Calculated properties

| crystal | space group | case | theory | result |
|---|---|---|---|---|
| SrMgZnGa2 | No. 119 | (100) surface, 6.5 Å thick | GGA-PBEsol | γ_surf 1.00 J m⁻² |
| AgSbTe | No. 12 | - | GGA-PBEsol | a-axis lattice constant 7.528 Å; cell length b 4.532 Å; c-axis lattice parameter 9.391 Å; D_calc 7.406 g/cm^3; average distance from each atom to its closest neighbor 2.799 Å; mean separation ⟨d⟩ between silver and its 7 closest neighbors 2.879 Å |
| Nb13Pd3 | No. 38 | Mo-on-Nb substitution (site 5 of 7), 1-in-26 replacement | r2SCAN meta-GGA | electronic DOS in a window of about ±0.4 eV centered on the Fermi energy 0.855 states/eV per atom |
| Zr8Cu | No. 139 | (001) surface, 8.4 Å thick | GGA-PBEsol | work function Φ 3.67 eV |